Computed values

[r²SCAN+U+rVV10] triclinic NaCu₂TeCl₈ in P1̄, #2: Cu local moment = 0.32 μ_B